According to HSE06+D3, Cl1 Mn1 O3 (Cmc2₁) has a calculated lowest direct bandgap of 3.243 eV. According to vdW-DF-C09, Ca1 O8 Rb2 Se2 (R3̄m) (-1.5% biaxial strain in the (0001) plane) has a calculated lowest direct bandgap of 3.881 eV. According to WC, NaLi2Rh3S6 (R-3) (-0.8% uniaxial strain along [0001]) has a calculated lowest direct bandgap of 0.951 eV. According to evGW0@r²SCAN, Bi3 Li4 Sb1 Sr4 (I4mm) (+0.75% uniaxial strain along [100]) has a calculated lowest direct bandgap of 1.396 eV.